DFT results

α-cristobalite SiO2 cut along the (101) plane and hydroxylated to 4.9 Q³ Si–OH groups per nm², etch step (*O)2SiF2 + MeOH(g) → (*O)SiF2(OCH3) + *OH (MeOH breaking the Si-O back bond; once the site has reacted with 1 HF), 1.63 nm² cell by HSE06-D3(BJ)//r2SCAN+rVV10 (remark: not checked against measurements) -> reactant adsorption energy (negative if bound) -0.79 eV, E(product) − E(separated reactants) -0.03 eV, reaction energy at the most favourable site found (product relative to separated reactants) -0.23 eV
wurtzite AlN alloyed with Lu at 16.7% of the cation sites, stress-free, one quasi-random Al40Lu8N48 cell by r2SCAN+rVV10 -> ε_11^S (static, ⊥ c) 8.59, static dielectric constant parallel to c at constant strain, ε_∥^S 10.68
bare RuAl(110), surface Al atom (bonded to 6 Ru and 3 Al, and to O of the adsorbate; 0.1 Å above the adsorbate-free surface's top heavy atom) beside intact adsorbed EtCOOH, coverage 1.00 per nm² by PBEsol ΔSCF on r2SCAN+rVV10 geometries (remark: its lab check passed, but had no case like this; its calibration, in a metal, may not carry over) -> Al 2p3/2 core-level binding energy relative to E_F (calibrated against one experimental peak) 72.32 eV
wurtzite GaN (P63mc), Li on Ga's site, net spin 3 μB at charge +1 and 2 μB at charge 0 by DD-r2SCAN (remark: the same atoms are lower as another defect; the spin is unsure; from an extrapolated curve; such values missed their lab check) -> energy released on relaxing charge state +1 from the equilibrium geometry of charge state 0 to its own 0.58 eV, dimensionless Huang–Rhys coupling constant S for the defect relaxing in charge state +1 from its charge 0 geometry 14
gaseous Ge(O)H2, name: dihydridooxogermanium by CCSD(T)//ωB97X-D3(BJ) -> ionization energy without geometry relaxation 10.26 eV
product complex in the NiCl + SiH3Cl abstraction channel of the gas-phase NiCl2 + SiH3 reaction, doublet by PW6B95-D3(BJ)//ωB97X-D3(BJ) (remark: not checked against measurements) -> enthalpy relative to the separated reactants at 298 K -214.4 kJ mol⁻¹
wurtzite GaN with Sc on 41.7% of the cation sites, (0001) film at -2% biaxial strain, one quasi-random Ga28Sc20N48 cell by GGA-PBEsol (remark: not checked against measurements) -> unit-cell edge length a 3.265 Å, c-axis length 5.304 Å
NiSi (#62), freestanding (001) thin film (t = 0.84 nm), 12 atomic layers, both faces Si-terminated and cut 0.59 Å above the next Ni layer, with 5.9 H atoms/nm² adsorbed in an ordered layer on the top face, 300 K, current along [010] by PBEsol on rescaled r2SCAN geometries (remark: not checked against measurements) -> ballistic-limit G/W 5.79 G₀/nm, ballistic conductance normalised to cross-sectional area 0.538 ×10¹⁵ S/m², specific ballistic conductance (G/A) divided by its bulk value 0.933, relative conductivity σ/σ_bulk (constant-τ approximation, same τ for both) 0.701
Mo3Si (#223), off-center F_Si by RPBE (remark: not checked against measurements) -> formation energy relative to the most stable F site in the extreme Mo-rich limit, where a native defect has zero formation energy 0.00 eV, formation energy relative to the most stable F site in the extreme Si-rich limit, where a native defect has zero formation energy 2.82 eV, relative formation energy of F (most stable site = 0) at chemical potentials midway between the two limits 1.09 eV
gaseous Zr(MeCp)⁻, triplet, anion of: (methylcyclopentadienyl)zirconium by ωB97X-D3(BJ) -> shortest Zr–C bond length (central atom to ligand) 2.438 Å, longest Zr(center)–C(ligand) distance 2.444 Å
first intermediate in the aqueous cleavage of the Si-O bond of SiH2(OH)-OSiH3 (a cluster model of hydrogen silsesquioxane) by HF, 3 further explicit waters, etchant at 1 mol/L, associative path; at this point: adduct by ωB97M-V/SMD//B3LYP-D4 -> bond order (Wiberg) of the Si–O linkage to the departing fragment 0.51, net atomic charge of the silicon centre from intrinsic atomic orbitals 1.41 e, IAO-derived partial atomic charge on the O being displaced -1.02 e, Si-F WBO (newly formed bond) 0.45
CH3C adsorbed on the Si-terminated TiSi(210) surface (b < c < a) by rev-vdW-DF2 -> shortest C–Si bond length between adsorbate and surface 1.91 Å, shortest C–Ti bond length between adsorbate and surface 2.04 Å, shortest H–Ti bond length between adsorbate and surface 2.08 Å, internal C-C bond length of the adsorbate 1.49 Å, r_max(C–H), adsorbate-internal bonds 1.16 Å
FeB-type ZrSi, r2SCAN structure, axes b < c < a by HSE06 hybrid DFT -> areal ballistic conductance for transport normal to the (001) plane 0.216 ×10¹⁵ S/m², areal ballistic conductance for transport normal to the (100) plane 0.226 ×10¹⁵ S/m², areal ballistic conductance for transport normal to the (010) plane 0.235 ×10¹⁵ S/m², areal ballistic conductance for transport normal to the (110) plane 0.230 ×10¹⁵ S/m², areal ballistic conductance for transport normal to the (101) plane 0.226 ×10¹⁵ S/m², areal ballistic conductance for transport normal to the (011) plane 0.234 ×10¹⁵ S/m²
aqueous cleavage of the Si-H bond of Si(OSiH3)3-H (a cluster model of silicon's native oxide) by HF with acetic acid, 3 further explicit waters, etchant at 1 mol/L, its parts already together, associative path by ωB97M-V/SMD//B3LYP-D4 (remark: this method missed its lab check) -> electronic energy of the pre-reaction complex with respect to the separated reactants -27.3 kJ mol⁻¹, electronic energy of the first transition state (Si-F bond formation) relative to the separated reactants -4.9 kJ mol⁻¹, electronic energy ΔE of the addition intermediate referenced to the free reactants -33.4 kJ mol⁻¹, relative electronic energy of TS2 (Si–H scission with H transfer, separated reactants = 0) 14.9 kJ mol⁻¹, ΔE_elec of the product complex vs. separated reactants -114.5 kJ mol⁻¹
aminated (001) surface of monoclinic HfO2 with 3.8 bridging NH2 and 3.8 bridging OH groups per nm², Cl atom (bonded to Hf of the surface; accepting an H bond from N, accepting an H bond from O) of reacted SiMe3Cl (split into C3H9Si (on N) and Cl (on Hf)), coverage 0.95 per nm² by HSE06 ΔSCF on r2SCAN+rVV10 geometries (remark: its lab check passed, but had no case like this; the surface is metastable, as it has a lower form; other products may be lower) -> binding energy E_b of the chlorine 2p3/2 level with respect to the vacuum level of the surface without adsorbates (calibrated to one measured line) 202.10 eV
bare Cu(111) surface, ordered monolayer of the carboxylic acid C13H10O2 (R-COOH → RCOO* + ½ H2, R = biphenyl-4-yl), 5.21 molecules per nm², 2 per cell by BEEF-vdW on rev-vdW-DF2 geometries (remark: not checked against measurements) -> ΔE_rxn per molecule (vs uncoated surface + gas, negative if favourable) -0.44 eV, bare-surface work function Φ_0 4.99 eV